formula & space group & theory & atomic volume [Å3/atom] \\
\hline
Ta2NbB3O12 & I41/amd & DFT-r2SCAN & 8.8 \\
Ti$_{4}$NbCN$_{4}$ & R3m & DFT-r2SCAN & 9.9 \\
Cs4Tl2Ti2O7 & P21/c & DFT-r2SCAN & 25.3 \\
titanium triselenide (TiSe$_{3}$) & P2$_{1}$/m & r²SCAN+rVV10 & 21.8 \\